DFT results

DFT (PBEsol) predicts that Fe5Ni4Pt3 [Pm] (under biaxial strain of -2.4% in the (001) plane) has a near-Fermi-level density of states (DOS, window half-width ≈ 0.4 eV) of 1.010 states/eV per atom, a spin polarization around the Fermi energy of -26.50 %, a maximum spin magnetic moment on a single atom of 2.754 μ_B, a strain energy per atom of 17.93 meV per atom and an average in-plane normal stress (+ tensile, − compressive) of -10.10 GPa.

GW (G0W0 from PBE) gives Zr2S3Se [P3m1] a calculated smallest direct gap of 1.840 eV.

r2SCAN meta-GGA gives BiGeSbSe4 [R3m] an orientationally averaged effective hole mass (harmonic average) of 0.575 m_e.

DFT (PBE) predicts that C3N3Nb5Ti [Cm] (under biaxial strain of -1.6% in the (010) plane) has a longest Nb–neighbour distance in the first coordination sphere of 2.268 Å and a lattice strain perpendicular to the (010) planes of 1.091 %.

HSE03 gives AgCuS4Sc2 [I-4] a calculated electronic band gap of 2.2 eV.

rSCAN gives B2 HgMn a net spin moment of 0.0 Bohr magnetons per atom.

DFT (PBEsol) predicts that rock-salt BaO [Fm-3m] (at 1 GPa) has a conduction-band effective mass of 0.47 m_e. In the lab, BaO (phase not stated) at ambient pressure shows an electron mass of 0.86 m_e (500 to 700 K, polaron, Hall mobility).

Tersoff (force field) gives wurtzite Si0.5Ge0.5 [P63mc] (under biaxial strain of +2% in the (0001) plane) a cell volume per atom of 22 Å3/atom.